* CaBeSi2S6 (P4/nbm, tetragonal): DFT-HSE06 calculated bandgap 3.71 eV
* Sr2LaAlO5 (Pbcm, orthorhombic): DFT-HSE06 magnetic moment per atom 0.00 μ_B/atom
* Zr3AlN (Cmcm, orthorhombic): DFT-r2SCAN magnetic moment per atom 0.00 μ_B/atom
* ZnBeS2 (Pmn21): DFT-HSE06 calculated bandgap 3.90 eV
* Hf2ZrC3 (P-3m1, trigonal): DFT-r2SCAN atomic volume 12.7 Å³/atom
* Dy4TeSe5 (Fdd2): r2SCAN+rVV10 atomic volume 29.4 Å³/atom
* Sr4GeTe2 (I-42d, tetragonal), (001) surface: DFT-r2SCAN surface energy 0.55 J/m2
* NaBa3PS3Br4 (P63): DFT-HSE06 calculated smallest direct band-gap energy Eg,dir 3.45 eV, calculated band gap in the presence of spin-orbit coupling 3.23 eV
* FeNiB (Fmmm, orthorhombic), (111) surface, sites: 1: RPA, on RPBE's structures RPA adsorption energy of OH -0.38 eV
* ScNi3 (Pmc2_1, orthorhombic), (121) surface: DFT-r2SCAN surface energy 2.10 J/m2
* Gd20O23(O2)7 (C2/m, monoclinic): DFT-HSE06 calculated smallest direct band-gap energy Eg,dir 4.71 eV
* Cs4Na2La2H3F9 (Pm-3m, cubic): DFT-r2SCAN ρ 4.25 g cm⁻³, formation energy ΔEcp relative to the most competing phases 53 meV per atom, cohesive energy 4.11 eV atom⁻¹
* Y2CuPO2 (P6_3/mmc, hexagonal): DFT-r2SCAN ρ 5.50 g cm⁻³, formation energy ΔEcp relative to the most competing phases 8 meV per atom, cohesive energy 6.12 eV atom⁻¹
* Ni11Fe2O14 (P-1, triclinic), ion: Cu, by: interstitial, directions: 1: HSE06 (on a learned potential's structures, which DFT didn't relax again where its forces were small, with any size correction from that potential's own relaxations, and in HSE06's lattice) Em (Cu_i, lowest-barrier path, HSE06) 4.83 eV
* Zn15InGe15BiSb32 (P1, triclinic): HSEsol ρ 5.71 g cm⁻³
* CsLiMg4(BF4)10 (P-1, triclinic): DFT-r2SCAN heat of formation -3.27 eV atom⁻¹